Calculated properties

| compound | system | functional | remark | result |
|---|---|---|---|---|
| hydroxylated α-cristobalite SiO$_2$(101) surface with a single-silanol density of 4.9 OH/nm² | etch step (*O)2Si(OH)2 + H3PO4(g) → (*O)Si(OH)2(OPO(OH)2) + *OH (H3PO4 breaking the Si-O back bond; once the site has reacted with 1 H2O), A = 1.63 nm² per surface cell | transition-state theory on rev-vdW-DF2//r2SCAN+rVV10 | r2SCAN+rVV10 missed its lab check on barriers; a higher saddle may lie on the way; the saddle may be that of another motion | common logarithm of the reaction frequency per free site in s⁻¹ at 600 °C, gas supplied at 1 Torr -0.8; log10 k$_{ads}$→TS (s⁻¹) at 25 °C, adsorbed state as reactant -9.8; log10 k$_{ads}$→TS (s⁻¹) at 250 °C, adsorbed state as reactant -0.5; log10 k$_{ads}$→TS (s⁻¹) at 600 °C, adsorbed state as reactant 4.4 |
| amorphous InGaZnO$_4$ with a low mass density of 5.53 g cm⁻³ | In atom (neighbours O at 2.07, 2.13, 2.14, 2.24 and 2.27 Å; nearest metal Ga at 3.02 Å; 7.21 Å from the defect) at an O vacancy holding one H (charge 0; as H on metal; the missing O was bonded to 1 In and 2 Ga; nearest metals Ga at 1.7 Å, In at 2.3 Å, Ga at 2.5 Å, Ga at 3.5 Å and Zn at 3.6 Å) | LAK on r2SCAN geometries | not checked against measurements; a learned potential made the glass; it may ionize in a larger cell; the isotropic part lacks core polarization; this form is never the stable one in HSE06 | ¹¹⁵In Fermi contact hyperfine coupling 132 MHz; principal hyperfine parameter A$_{ii}$ of ¹¹⁵In (smallest in magnitude) 130 MHz; ¹¹⁵In hyperfine coupling tensor principal component (intermediate in magnitude) 131 MHz; largest-magnitude principal value of the ¹¹⁵In hyperfine tensor 134 MHz |